| formula | space group | case | functional | holes' deformation potential [eV] |
|---|---|---|---|---|
| CaMgSn2Te4 | P4mm | temperature: 300, bands: hse06, carriers: holes, doping: 19 | strained cells' levels (r2SCAN, without spin-orbit coupling) | 3.7 |